Computed values

DFT (PBEsol) predicts that CdRb₃H₅ (I4/mcm) (biaxial ε_∥ = +2.4%, (001) plane) has a computed energy gap of 2.97 eV.